gaseous Y(NCO)2, name: bis(isocyanato)yttrium
functional: ωB97M-V//ωB97X-D3(BJ)
remark: not checked against measurements
EA_adiab: 1.65 eV

otherwise clean GaN(10-10), reaction NH3(g) + CH3* → NH2* + CH4(g) (exchange with a surface group; the molecule's H atom bonds to the surface group's C atom, and the rest of the molecule stays on the surface) at a surface In atom next to N, a neighbouring N bears H, 1.32 nm² cell
functional: transition-state theory on rev-vdW-DF2//r2SCAN+rVV10
remark: not checked against measurements
log10(rate/s⁻¹) per free site from the gas at 1 Torr, 700 °C: 1.0
log10(rate/s⁻¹) per free site from the gas at 1 Torr, 900 °C: 1.1
log10(rate/s⁻¹) per free site from the gas at 1 Torr, 1100 °C: 1.2
log10 k (s⁻¹) for barrier crossing from the adsorbed state, 700 °C: 5.6
log10 k (s⁻¹) for barrier crossing from the adsorbed state, 900 °C: 6.9
log10 k (s⁻¹) for barrier crossing from the adsorbed state, 1100 °C: 7.8

elementary step CH3OH* + I* ⟶ CH3O* + HI* on I-precovered Mo(321) at 5.4 I per nm², 1.11 nm² cell
functional: rev-vdW-DF2
remark: this method missed its lab check on clean surfaces' barriers
energy barrier measured from the isolated adsorbed reactants: 0.55 eV
reverse reaction barrier with respect to separately adsorbed products: 0.21 eV

HfO2 (amorphous, 6.7 surface OH per nm²), surface O atom (bonded to 3 Hf; 3.9 Å below the adsorbate-free surface's top heavy atom) beside reacted WCl6 (split into Cl5W (on Hf and O) and Cl (on Hf)), coverage 0.84 per nm²
functional: r2SCAN on r2SCAN+rVV10 geometries
remark: one small patch, and a learned potential made the glass; other products may be lower
Q_Bader of O (ground state): -1.28 e
final-state partial charge on O from Bader analysis, including the charge of the core hole: -0.78 e

amorphous oxide with a metal composition of In:Ga:Zn = 1:4:1, O atom (bonded to 1 In and 2 Ga; 2.98 Å from the defect) at interstitial H (charge -1; as a hydroxyl; nearest metals Ga at 2.3 Å, Ga at 2.5 Å, Ga at 2.5 Å, Ga at 2.9 Å and In at 3.3 Å)
functional: HSE06 on r2SCAN geometries
remark: such values missed their lab check; a learned potential made the glass; metals trap two of the electrons, and in HSE06 such forms are almost never as stable as charge +1; includes a lasting rearrangement of the glass
¹⁷O quadrupole coupling C_Q (eQV_zz/h): 5.03 MHz

layer of atomic F on the Si-terminated tetragonal WSi2(112) surface, 9.7 F atoms/nm²
functional: RPBE on rescaled rev-vdW-DF2 geometries
remark: the same calculation in rev-vdW-DF2 missed its lab check on pure metals; metastable, as a structure with another adatom moved lies lower
mean adsorption energy per adsorbed F atom with respect to gaseous HF minus 0.5 H2, negative = exothermic: -1.04 eV

interstitial hydrogen in amorphous Ga2O3, 180-atom sample no. 6
functional: HSE06 (relaxed in HSE06) + transition-state theory with r2SCAN prefactors
remark: a learned potential made the glass; the activation energy is too high, to judge by measurements
log10 of the defect diffusion coefficient in cm²/s for charge state +1 at 100 °C: -22.7
log10 of the defect diffusion coefficient in cm²/s for charge state +1 at 200 °C: -18.3
log10 of the defect diffusion coefficient in cm²/s for charge state +1 at 300 °C: -15.4
log10 of the defect diffusion coefficient in cm²/s for charge state +1 at 400 °C: -13.3

monoclinic Al7GaN8 in Cm, Sr on the Ga site (Sr_Ga), an ordered alloy
functional: HSE
closest strontium–nitrogen distance, charge state -1: 2.28 Å
displacement of Sr from the lattice site in charge state -1: 0.01 Å

gaseous ScCl, name: scandium monochloride
functional: G0W0@ωB97X-D3(BJ)//ωB97X-D3(BJ)
remark: not checked against measurements; a ground state's spin is unsure; spin-contaminated
ionization energy of occupied level 1, counted from the highest, degenerate levels grouped: 6.6 eV
ionization energy of occupied level 2, counted from the highest, degenerate levels grouped: 11.3 eV
ionization energy of occupied level 3, counted from the highest, degenerate levels grouped: 12.1 eV
ionization energy of occupied level 4, counted from the highest, degenerate levels grouped: 23.6 eV
ionization energy of occupied level 5, counted from the highest, degenerate levels grouped: 39.2 eV

gaseous Si(CF3)3, name: tris(trifluoromethyl)silicon
functional: G0W0@ωB97X-D3(BJ)//ωB97X-D3(BJ)
remark: not checked against measurements
ionization energy of occupied level 7, counted from the highest, degenerate levels grouped: 16.5 eV
ionization energy of occupied level 8, counted from the highest, degenerate levels grouped: 17.4 eV
ionization energy of occupied level 9, counted from the highest, degenerate levels grouped: 20.0 eV
ionization energy of occupied level 10, counted from the highest, degenerate levels grouped: 20.7 eV
ionization energy of occupied level 11, counted from the highest, degenerate levels grouped: 21.6 eV
ionization energy of occupied level 12, counted from the highest, degenerate levels grouped: 24.0 eV

reaction AlH(CH3)2* → Al(CH3)2* + H* on Al-terminated Al3Ti(110) precovered with 3.6 N(CH3)2 per nm², 1.4 nm² cell
functional: harmonic transition-state theory on RPBE//rev-vdW-DF2
remark: the layer rearranges into a higher form than its reference, and a lower one may exist; any barrier to entering the layer is left out; only an estimate, as no saddle converged
log10 of the unblocked reaction probability per gas-surface encounter at 300 °C (no blocking by the layer): -7.2

alpha-Al2O3 in R-3c, Co interstitial (Co_i), charge 0, spin 1/2, about C1 symmetry, nucleus: O with 4 Al at 1.84 to 1.94 Å, 2.53 Å from the atom with the most spin
functional: DD-PBE0 on HSE06 geometries
remark: this charge is never the stable one
¹⁷O isotropic hyperfine coupling constant: 56.1 MHz
axial component of the ¹⁷O hyperfine tensor, (A∥ − A_iso)/2: 4.24 MHz
quadrupolar coupling constant χ of oxygen-17: 2.96 MHz
Voronoi atomic spin population ρ: -0.038 electrons